Computed values

Cd₂Co₃O₈ (space group P1̄); r²SCAN+U shifted to the HSE06 gap; computed excess of the optical onset over the energy gap 0.11 eV; direct absorption onset at α = 10 μm⁻¹ 2.58 eV; α_dir(589 nm) 0.00 per μm; ideal solar cell efficiency η (thickness L = 0.5 μm, direct absorption) 12.9 %
NaPb2LaSe4 (space group P2/m); r²SCAN shifted to the HSE06 gap + spin-orbit coupling; computed excess of the optical onset over the energy gap 0.25 eV; direct absorption onset at α = 10 μm⁻¹ 2.48 eV; α_dir(589 nm) 4.0 per μm; ideal solar cell efficiency η (thickness L = 0.5 μm, direct absorption) 24.3 %
LiPbPaS₄ (space group Imma); r²SCAN+rVV10 shifted to the HSE06 gap; computed excess of the optical onset over the energy gap 0.37 eV; direct absorption onset at α = 10 μm⁻¹ 3.03 eV; α_dir(589 nm) 0.00 per μm; ideal solar cell efficiency η (thickness L = 0.5 μm, direct absorption) 11.6 %
LaAgO3 (space group Pbcm); r²SCAN shifted to the HSE06 gap; computed excess of the optical onset over the energy gap 0.10 eV; direct absorption onset at α = 10 μm⁻¹ 3.14 eV; α_dir(589 nm) 0.00 per μm; ideal solar cell efficiency η (thickness L = 0.5 μm, direct absorption) 6.5 %
In₃SbS₆ (space group P2₁/m); r²SCAN+rVV10 shifted to the HSE06 gap; computed excess of the optical onset over the energy gap 0.15 eV; direct absorption onset at α = 10 μm⁻¹ 2.67 eV; α_dir(589 nm) 0.00 per μm; ideal solar cell efficiency η (thickness L = 0.5 μm, direct absorption) 13.2 %
C8H12Br4CuN6 (space group P21/c); r²SCAN+rVV10 shifted to the HSE06 gap; computed excess of the optical onset over the energy gap 0.04 eV; direct absorption onset at α = 10 μm⁻¹ 2.36 eV; α_dir(589 nm) 0.00 per μm; ideal solar cell efficiency η (thickness L = 0.5 μm, direct absorption) 9.7 %
CsGeNbS₅ (space group P1̄); r²SCAN+rVV10 shifted to the HSE06 gap; computed excess of the optical onset over the energy gap 0.00 eV; direct absorption onset at α = 10 μm⁻¹ 1.83 eV; α_dir(589 nm) 11 per μm; ideal solar cell efficiency η (thickness L = 0.5 μm, direct absorption) 29.7 %
BiAl₂Se₄ (space group P4/nnc); r²SCAN shifted to the HSE06 gap + spin-orbit coupling; computed excess of the optical onset over the energy gap 0.07 eV; direct absorption onset at α = 10 μm⁻¹ 2.33 eV; α_dir(589 nm) 0.00 per μm; ideal solar cell efficiency η (thickness L = 0.5 μm, direct absorption) 17.9 %
Na₂RuTeO₆ (space group R3); r²SCAN shifted to the HSE06 gap; computed excess of the optical onset over the energy gap 0.10 eV; direct absorption onset at α = 10 μm⁻¹ 2.20 eV; α_dir(589 nm) 0.00 per μm; ideal solar cell efficiency η (thickness L = 0.5 μm, direct absorption) 15.5 %
CsPuH₂Br₈ (space group P1̄); r²SCAN+rVV10 shifted to the HSE06 gap; computed excess of the optical onset over the energy gap 0.16 eV; direct absorption onset at α = 10 μm⁻¹ 1.88 eV; α_dir(589 nm) 12 per μm; ideal solar cell efficiency η (thickness L = 0.5 μm, direct absorption) 26.4 %
BiAsS3 (space group Pnma); r²SCAN+rVV10 shifted to the HSE06 gap; computed excess of the optical onset over the energy gap 0.23 eV; direct absorption onset at α = 10 μm⁻¹ 1.95 eV; α_dir(589 nm) 12 per μm; ideal solar cell efficiency η (thickness L = 0.5 μm, direct absorption) 25.8 %
Sr2AcPaSb4 (space group P2/m); r²SCAN shifted to the HSE06 gap + spin-orbit coupling; computed excess of the optical onset over the energy gap 0.18 eV; direct absorption onset at α = 10 μm⁻¹ 1.07 eV; α_dir(589 nm) 35 per μm; ideal solar cell efficiency η (thickness L = 0.5 μm, direct absorption) 6.1 %
CrZr6I12 (space group R-3); r²SCAN+rVV10 shifted to the HSE06 gap; computed excess of the optical onset over the energy gap 0.18 eV; direct absorption onset at α = 10 μm⁻¹ 2.66 eV; α_dir(589 nm) 0.12 per μm; ideal solar cell efficiency η (thickness L = 0.5 μm, direct absorption) 16.6 %
CeAgTeS (space group R-3m); r²SCAN+rVV10 shifted to the HSE06 gap; computed excess of the optical onset over the energy gap 0.41 eV; direct absorption onset at α = 10 μm⁻¹ 3.87 eV; α_dir(589 nm) 0.00 per μm; ideal solar cell efficiency η (thickness L = 0.5 μm, direct absorption) 7.0 %
SrMg₂Bi₂ (space group P3̄m1); r²SCAN+rVV10 shifted to the HSE06 gap; computed excess of the optical onset over the energy gap 0.10 eV; direct absorption onset at α = 10 μm⁻¹ 2.24 eV; α_dir(589 nm) 7.0 per μm; ideal solar cell efficiency η (thickness L = 0.5 μm, direct absorption) 29.5 %
TlTaTeO₆ (space group P312); r²SCAN shifted to the HSE06 gap; computed excess of the optical onset over the energy gap 1.14 eV; direct absorption onset at α = 10 μm⁻¹ 5.01 eV; α_dir(589 nm) 0.00 per μm; ideal solar cell efficiency η (thickness L = 0.5 μm, direct absorption) 5.9 %